NaCl-type scandium monoxide / DFT (r2SCAN) / shear modulus 109 GPa / Young's modulus 276 GPa
TaCr2C2As in No. 194 / DFT (r2SCAN) / shear modulus 123 GPa / Young's modulus 308 GPa